Simulation summary

formula & space group & functional & ΔE$_{f}$ [eV/atom] \\
\hline
URuGa & P$\bar{6}$2m, #189 & r2SCAN & -0.46 \\
ordered K$_{0.5}$Na$_{0.5}$UO$_{3}$ & Pmc2$_{1}$, #26 & r²SCAN+U & -3.13 \\